{"formula": "InGa5AlAs7", "sg": "R3m", "case": "neutral As vacancy (site 7 of 7), 42-atom cell, from the pure elements", "xc": "rMS-RPBEl", "remark": "doubtful: it includes the strain energy of another functional's geometry", "formation energy E_f [eV]": 3.20}
{"formula": "Rb2MgZnF6", "sg": "P4/mmm", "case": "neutral Rb vacancy, 30-atom cell, from the pure elements", "xc": "DFT-r2SCAN", "formation energy E_f [eV]": 6.89}
{"formula": "MgLaRu2Ge2", "sg": "P4mm, No. 99", "case": "neutral antisite Ge on the Ru sublattice (Ge_Ru), 24-atom simulation cell, with respect to the elemental phases", "xc": "r2SCAN+SOC", "remark": "doubtful: it includes the strain energy of another functional's geometry", "formation energy E_f [eV]": 2.17}
{"formula": "Ba2YB2O6Cl", "sg": "P2_1/m, No. 11", "case": "neutral vacant Ba site (Va_Ba) (15-fold site), 48-atom simulation cell, with respect to the elemental phases", "xc": "MACE-MPA-0+D3(BJ) (machine-learned potential)", "formation energy E_f [eV]": 7.67}
{"formula": "W2MoSe2Te4", "sg": "P-6m2, No. 187", "case": "neutral antisite W on the Te sublattice (W_Te) (site 2 of 2), 36-atom simulation cell, with respect to the elemental phases", "xc": "DFT (LDA)", "remark": "doubtful: it includes the strain energy of another functional's geometry", "formation energy E_f [eV]": 4.78}
{"formula": "YFePd6", "sg": "P4/mmm, No. 123", "case": "neutral vacant Y site (Va_Y), 32-atom simulation cell, with respect to the elemental phases", "xc": "DFT-r2SCAN", "formation energy E_f [eV]": 5.03}
{"formula": "Cd7S3SeTe3", "sg": "R3m", "case": "neutral Te vacancy (site 1 of 3), 42-atom cell, from the pure elements", "xc": "DFT-PBEsol", "formation energy E_f [eV]": 1.95}
{"formula": "Ba2Au3Sn4Ge", "sg": "P-4m2, No. 115", "case": "neutral antisite Sn on the Au sublattice (Sn_Au) (5-fold site), 30-atom simulation cell, with respect to the elemental phases", "xc": "DFT-HSE06", "remark": "doubtful: it includes the strain energy of another functional's geometry", "formation energy E_f [eV]": 0.79}
{"formula": "Sn2Pt3S3Se7", "sg": "P3m1, No. 156", "case": "neutral vacant Se site (Va_Se) (site 3 of 7), 45-atom simulation cell, with respect to the elemental phases", "xc": "rVV10", "formation energy E_f [eV]": 0.95}
{"formula": "K2Sb2SeTe3", "sg": "P1, No. 1", "case": "neutral H interstitial (H_i), 32-atom simulation cell, with respect to the elemental phases", "xc": "DFT-r2SCAN", "formation energy E_f [eV]": 1.13}
{"formula": "BaIr", "sg": "P6_3/mmc, No. 194", "case": "neutral vacant Ir site (Va_Ir) (site 1 of 2), Ir-rich environment, 32 atoms per supercell", "xc": "DFT-PBEsol", "formation energy E_f [eV]": 1.41}
{"formula": "Ga2AlBAs4", "sg": "R3m", "case": "neutral Al vacancy, 72-atom cell, from the pure elements", "xc": "DFT-r2SCAN", "remark": "doubtful", "formation energy E_f [eV]": 3.42}
{"formula": "Hf3RhCu2Al3", "sg": "P31m", "case": "neutral Al-on-Cu antisite, 54-atom cell, from the pure elements", "xc": "DFT-HSE06", "remark": "doubtful: it includes the strain energy of another functional's geometry", "formation energy E_f [eV]": -0.63}
{"formula": "Al2SnO5", "sg": "Cmcm, No. 63", "case": "neutral vacant O site (Va_O) (next to 2 Al and 1 Sn), 48-atom simulation cell, with respect to the elemental phases", "xc": "r2SCAN+rVV10", "formation energy E_f [eV]": 4.16}
{"formula": "In5As2Sb3", "sg": "C2/m, No. 12", "case": "neutral vacant Sb site (Va_Sb) (site 1 of 2), 30-atom simulation cell, with respect to the elemental phases", "xc": "DFT (LDA)", "remark": "doubtful: it includes the strain energy of another functional's geometry", "formation energy E_f [eV]": 0.49}
{"formula": "K2NaInAs2", "sg": "C2/c, No. 15", "case": "neutral Na self-interstitial (Na_i), 24-atom simulation cell, with respect to the elemental phases", "xc": "LAK", "remark": "doubtful: it includes the strain energy of another functional's geometry", "formation energy E_f [eV]": 1.33}
{"formula": "Ga4Al2N3P3", "sg": "P2, No. 3", "case": "neutral vacant Al site (Va_Al) (site 2 of 2), 24-atom simulation cell, with respect to the elemental phases", "xc": "r2SCAN+rVV10", "formation energy E_f [eV]": 3.75}
{"formula": "Y2ZrInO", "sg": "P4/mmm", "case": "neutral Y vacancy, 30-atom cell, from the pure elements", "xc": "PET-OMat-S (machine-learned potential)", "formation energy E_f [eV]": 1.37}
{"formula": "HfZr3N2", "sg": "Cmmm, No. 65", "case": "neutral vacant N site (Va_N) (site 3 of 3), 24-atom simulation cell, with respect to the elemental phases", "xc": "BEEF-vdW", "remark": "doubtful: it includes the strain energy of another functional's geometry", "formation energy E_f [eV]": 3.88}
{"formula": "TiNbW4N6", "sg": "Pmm2", "case": "neutral W vacancy (site 1 of 2), 48-atom cell, from the pure elements", "xc": "AM05", "remark": "doubtful: it includes the strain energy of another functional's geometry", "formation energy E_f [eV]": -0.96}
{"formula": "NaAlSi", "sg": "P4/nmm, No. 129", "case": "neutral antisite Si on the Al sublattice (Si_Al), 24-atom simulation cell, with respect to the elemental phases", "xc": "DFT-PBEsol", "formation energy E_f [eV]": 0.52}
{"formula": "In3Ga3AlSb7", "sg": "Cm", "case": "neutral Ga-on-Sb antisite (site 6 of 7), 42-atom cell, from the pure elements", "xc": "N12", "remark": "doubtful: it includes the strain energy of another functional's geometry", "formation energy E_f [eV]": 1.24}
{"formula": "Ni3Al", "sg": "P63/mmc", "case": "neutral Ni vacancy, 24-atom cell, Ni-rich", "xc": "DFT-r2SCAN", "formation energy E_f [eV]": 1.58}
{"formula": "Sr2PdGa3", "sg": "P-6m2", "case": "neutral Ga-on-Pd antisite, 24-atom cell, from the pure elements", "xc": "DFT-PBEsol", "formation energy E_f [eV]": 0.41}